First-principles data

1. a-InGaZnO4 (cooling rate 3 K/ps), O atom (of those within 4 Å) whose 1s level changes most at an O vacancy holding one H (charge -1; with two electrons trapped on metals): r2SCAN meta-GGA (remark: such values missed their lab check; a learned potential made the glass; some sites may ionize in a larger cell; some sites include a lasting rearrangement of the glass; most sites are probably less stable than at charge +1) size of the quadrupole coupling C_Q of ¹⁷O (mean over the 4 sites where it's bonded to 1 In and 2 Ga) 3.82 MHz, size of the quadrupole coupling C_Q of ¹⁷O (mean over the 6 sites where it's bonded to 1 In, 1 Ga and 1 Zn) 4.52 MHz
2. amorphous Ga-Zn mixed oxide with a molar Ga-to-Zn ratio of 5:1, O atom (of those within 4 Å) whose 1s level changes most at an O vacancy (charge 0): r2SCAN meta-GGA (remark: such values missed their lab check; a learned potential made the glass; some sites include a lasting rearrangement of the glass) size of the quadrupole coupling C_Q of ¹⁷O (mean over the 7 sites where it's bonded to 3 Ga) 4.96 MHz, size of the quadrupole coupling C_Q of ¹⁷O (mean over the 3 sites where it's bonded to 3 Ga and 1 Zn) 2.10 MHz
3. amorphous In-Zn oxide (In:Zn = 1:1), hydroxyl's O at interstitial H (charge +1): HSE06 on r2SCAN geometries (remark: such values missed their lab check; a learned potential made the glass; some sites aren't minima in HSE06; some sites include a lasting rearrangement of the glass) size of the quadrupole coupling C_Q of ¹⁷O (mean over the 6 sites where it's bonded to 1 In and 2 Zn) 5.37 MHz, size of the quadrupole coupling C_Q of ¹⁷O (mean over the 4 sites where it's bonded to 3 Zn) 4.21 MHz
4. amorphous In-Zn oxide (In:Zn = 2:1), hydroxyl's O at two interstitial H from a split H2 (charge 0): LAK on r2SCAN geometries (remark: such values missed their lab check; a learned potential made the glass) size of the quadrupole coupling C_Q of ¹⁷O (mean over 4 sites) 4.42 MHz, size of the quadrupole coupling C_Q of ¹⁷O (lowest of 4 sites) 2.83 MHz, size of the quadrupole coupling C_Q of ¹⁷O (highest of 4 sites) 5.48 MHz, scatter (1σ) of the size of the quadrupole coupling C_Q of ¹⁷O (over 4 sites) 1.14 MHz